crystal; space group; case; experimental value; functional; remark; result
Fe2CuAlC; P4/mmm; -; -; PET-OMat-S (machine-learned potential); without LO-TO splitting; highest phonon wavenumber at q = 0 (without LO–TO splitting) 670 cm^-1
zinc-blende CdS; -; uniaxial strain ∥ [110]: +1%; unstrained CdS (cubic, F-43m): density 4.82 g/cm³; HSE06 hybrid DFT; -; "theoretical density 4.693 g/cm3; average nearest-neighbor distance ⟨dNN⟩ 2.550 Å; shortest S–neighbor distance in the first coordination shell 2.550 Å; longest S–X distance (X = first-shell neighbor) 2.553 Å; mean transverse strain ε_trans -0.354 %"